Calculations on GeO4Pb in P-42_1m, no. 113 (in the unit cell of SnGeO4) with HSE06 yield a calculated min. direct gap of 2.029 eV.

With PBEsol, we obtain for Cl8Hg2PdRb2 in C2/m, no. 12 an average high-frequency dielectric constant of 3.486 and a n∞ (orientational average) of 1.867.

With PBEsol, we obtain for Al3Ga4P3Sb4 in R3m, no. 160 (strained +2.25% in shear between [0001] and [1-100]) an E_strained − E_unstrained of 1.238 meV per atom and a shear component of the stress tensor of 0.711 GPa.

With r2SCAN, we obtain for CaO6WZn2 in R3, no. 146 (remark: doubtful) an electron effective mass m* of 1.63 m_e.